Computed values

RhTe₂/AlGaN₂(0001) Schottky contact | r2SCAN | interface energy 1.46 J/m²